{"formula": "ScSbS3", "sg": "P21/m", "xc": "HSE06+D3", "calculated lowest direct bandgap [eV]": 1.53, "calculated E_g^SOC [eV]": 1.14, "theoretical density [g/cc]": 3.96, "energy relative to competing phases [meV per atom]": 50}
{"formula": "Co4VTi5", "sg": "P4/mmm", "case": "(110) slab", "xc": "RPBE", "energy of oxygen adsorption with the revised Perdew–Burke–Ernzerhof (RPBE) functional [eV]": -2.73, "RPBE E_ad(CO) [eV]": -2.81, "energy of adsorption of O minus that of CO using the Hammer–Hansen–Nørskov revised PBE (RPBE) functional [eV]": 0.09}
{"formula": "CuYSb2", "sg": "P4/nmm", "case": "(112) slab", "xc": "r2SCAN", "work function Φ [eV]": 4.39}
{"formula": "MgCa3O4", "sg": "Cmmm", "case": "Li interstitial (Li_i)", "xc": "a hydrogen-like model (on r2SCAN's band mass)", "remark": "a hydrogen-like estimate", "E_C − E_D [eV]": 0.03, "ionisation energy of the defect's deepest level with respect to the closer band edge [eV]": 0.03}
{"formula": "AgLi2F4", "sg": "C2/c", "case": "(001) slab", "xc": "r2SCAN", "surface energy γ [J/m²]": 0.31}
{"formula": "C2SO4F4", "sg": "P21/c", "xc": "r2SCAN+rVV10", "theoretical density [g/cc]": 2.32, "energy relative to competing phases [meV per atom]": 191, "cohesive energy [eV atom⁻¹]": 4.48}
{"formula": "CdI2", "sg": "I-42d", "case": "(211) surface", "xc": "r2SCAN+rVV10", "remark": "perhaps lowered by a distortion", "surface energy γ [J/m²]": 0.29}
{"formula": "Ta5GeB2", "sg": "I4/mcm", "case": "(001) surface", "xc": "r2SCAN", "meta-GGA (r2SCAN) adsorption energy for *H [eV]": -1.31}
{"formula": "Sn2ZrO6", "sg": "P-31m", "case": "Mg interstitial (Mg_i)", "xc": "the study of a defect (r2SCAN, against HSE06's band edges, with one trapped carrier's self-interaction removed)", "mid-gap defect formation energy in the most favourable chemical-potential limit [eV]": -0.92, "ΔE_f of the interstitial (E_F at mid-gap, μ of the pure element) [eV]": -4.10}
{"formula": "zinc-blende indium phosphide", "case": "Ag-on-In substitution (Ag_In)", "xc": "the study of a defect (r2SCAN+rVV10, against HSE06's band edges, with one trapped carrier's self-interaction removed)", "mid-gap defect formation energy in the most favourable chemical-potential limit [eV]": 1.80}
{"formula": "2H-silver aluminate", "xc": "r2SCAN+U+rVV10", "shear modulus μ [GPa]": 63, "Young's modulus E [GPa]": 170}
{"formula": "MoCu7Lu24O48", "sg": "P1", "xc": "r2SCAN+U", "ΔH_f [eV atom⁻¹]": -3.16}